Calculations on a Ti vacancy in Pb4ZrTi3O12 (#107) (site 2a at 0 0 0.77, in the growth that favours it most) with r²SCAN with HSE06 band edges (remark: further charges may be stable) yield a formation energy with Fermi level in mid gap of 0.43 eV.
With r²SCAN with HSE06 band edges, we obtain for a F substitutional on S in Th2S5 (#60) (site 4c at 0 0.75 0.25, in the growth that favours it most) (remark: further charges may be stable) a formation energy with Fermi level at valence band top (charge +1) of 0.19 eV and a formation energy with Fermi level at valence band top (charge -1) of 4.40 eV.
With DFT (r2SCAN), we obtain for the (010) surface of Y3Pt (Pnma) (ending in Y over YPt) a surface energy of 1.1 J/m².
With r²SCAN with HSE06 band edges, we obtain for interstitial Pb in cerussite (PbCO3) (#62) (in the growth that favours it most) (remark: further charges may be stable) a formation energy with Fermi level at valence band top (charge +4) of -3.34 eV, a formation energy with Fermi level at valence band top (charge +3) of -2.57 eV, a formation energy with Fermi level at valence band top (charge +2) of -2.67 eV, a formation energy with Fermi level at valence band top (charge +1) of 0.70 eV and a formation energy with Fermi level at valence band top (charge 0) of 3.76 eV.